Computed values

1. H(ads) on RuAl(100) (Al termination, O precoverage 22.3 nm⁻²), 1.07 nm² surface supercell: optB88-vdW//rev-vdW-DF2 (remark: the same calculation in rev-vdW-DF2 missed its lab check on clean surfaces; the surface itself rearranges; may include a further rebuilding of the surface) reaction energy of formation from gaseous H2 0.04 eV
2. Ru(0001) surface with a (2×2) overlayer of O in hcp hollows at 0.25 ML coverage, band of the rock of CH3 bonded to Ru (2 modes per cell) at the reacting site after the step Pt(MeCp)Me3 → Pt(MeCp)Me2* + Me*, 1.0 nm² supercell: GGA-PBEsol (remark: not checked against measurements; the product may have lower forms) infrared band strength per cell for out-of-plane polarisation 0.0 km/mol
3. cubic ordered Mg0.25Zn0.75Se [P-43m, No. 215], Ge atom occupying a Zn lattice site, alloy with ordered site occupancies: HSE06 nearest-neighbour distance dNN of Ge (neighbour: Se), charge +2 2.40 angstrom, off-center displacement of Ge (charge state +2) 0.02 angstrom, nearest-neighbour distance dNN of Ge (neighbour: Se), charge +1 2.53 angstrom, off-center displacement of Ge (charge state +1) 0.00 angstrom, nearest-neighbour distance dNN of Ge (neighbour: Se), charge 0 2.67 angstrom, off-center displacement of Ge (charge state 0) 0.02 angstrom
4. trigonal W2C [P-31m, No. 162], solute La atoms, Δμi ≤ 0 and vacancy E_f ≥ 0 as the only bounds on the rich limits, no limits from other compounds: RPBE on r²SCAN geometries (remark: the same calculation in r2SCAN missed its lab check) equilibrium activation energy for diffusion by the W vacancy mechanism, relative to its most stable site (W-rich limit) 3.39 eV, activation energy for W-vacancy-mediated diffusion at equilibrium under C-rich conditions, referenced to the most stable site 3.34 eV
5. Al(CH3CH(CH2)CH3)2(C5H5)_ads → Al(CH3CH(CH2)CH3)2_ads + C5H5_ads on the Al-terminated Ni2Al3 (10-11) surface: harmonic transition-state theory on rev-vdW-DF2 (remark: this method missed its lab check on barriers) log10 of the site-normalized backward rate constant in s⁻¹ at unit coverages, 300 °C 4.9, reactive sticking coefficient at 300 °C (log10) 0.0
6. polar orthorhombic HfO2 [Pca21, No. 29], In atom occupying a Hf lattice site, charge 0, spin 1/2, about C1 symmetry, nucleus: Hf with 7 O at 2.04 to 2.22 Å, 2.04 Å from the atom with the most spin: PBEsol on HSE06 geometries (remark: a lower, rearranged state exists; the electron may be partly the host's own) Voronoi spin population of the atom -0.011 electrons
7. gaseous Ge(Me-amd)2, name: bis(N,N'-dimethylacetamidinato)germanium: ωB97M-V without VV10//ωB97X-D3(BJ) (remark: not checked against measurements) mean static electronic polarisability 25.2 Å3
8. a-InGaO (In:Ga = 1:2), O atom (bonded to 1 In and 2 Ga at 1.83 to 2.08 Å), pristine, quenched model 6: r²SCAN (remark: such values missed their lab check; a learned potential made the glass) C_Q (e²qQ/h) of ¹⁷O 5.75 MHz, EFG asymmetry parameter η 0.49
9. NH2O⁻-induced Si–C bond scission in Si(OH)2F–CH3 (low-k OSG cluster model) in aqueous solution, microsolvated by 3 extra waters, 1 mol/L etchant, associative route, not the most favorable path found: PBE0-D3(BJ)/SMD//B3LYP-D4 (remark: this method missed its lab check) activation free energy at 25 °C (largest rise from the reactants or any earlier minimum) 148.6 kJ/mol
10. HfO2/SiO2 (IL)/Si(110), Hf atom (bonded to 6 O at 1.94 to 2.70 Å; 2.3 Å from the defect's centre; 1.4 Å into the amorphous HfO2 from the SiO2/HfO2 interface nearest the channel's upper face) at an O vacancy (charge +2; 0.6 Å into the amorphous SiO2 from the SiO2/HfO2 interface nearest the channel's upper face) in a stack: PBEsol ΔSCF on HSE06 geometries (remark: atoms' shifts narrowly missed their lab check; one small model of the interface; includes a wider rearrangement of the stack; without the defect, a final state kept from drawing electrons into an empty level; a final state kept from drawing electrons into an empty level; the frozen core made Hf's shifts 21% too large in test molecules) Hf 4f BE shift vs. the same atom without the defect 0.58 eV, initial-state part of the defect-induced Hf 4f BE shift (same atom, with vs. without the defect) 0.58 eV, final-state relaxation contribution to the Hf 4f BE shift vs. the same atom with no defect 0.00 eV
11. hydroxylated α-Al2O3 (0001) with a bridging OH density of 15.3 nm⁻², reaction O-H* + Ge(OMe)4 → O-Ge(OMe)3* + MeOH (first ligand exchange), 1.37 nm² surface cell: r²SCAN+rVV10 (remark: not checked against measurements) final-state energy with the by-product desorbed, referenced to the isolated reactants -0.61 eV, E(separated products) − E(separated reactants) at the best site found -0.85 eV, reaction energy from isolated reactants to adsorbed products (before desorption) -1.36 eV, desorption energy of the gas-phase product 0.75 eV
12. initially bare Ge(100), with buckled dimers (p(2×2)), then modified (added HF: 1.6 per nm²), recoil ejection of H from the surface, kick along the outward normal to the H atom, which has 1 H-Ge bond to the surface and lies 0.15 Å below the highest atom, 1.28 nm² cell at 0 K: r²SCAN molecular dynamics (remark: this method missed its lab check on differences between elements' cohesive energies) threshold energy for recoil ejection 3.20 eV, recoil threshold in units of the frozen-atom removal energy 1.02